Computed values

At the LDA on r²SCAN geometries level, 1/3[21̄1̄0](0001) slip in SiC (silicon carbide) (space group P6₃mc) (4H, shuffle-set plane, n-type with a carrier concentration of 10×10²⁰ cm⁻³) (remark: not checked against measurements) shows an unstable stacking fault energy γ_usf with in-plane relaxation also allowed of 3379 mJ/m².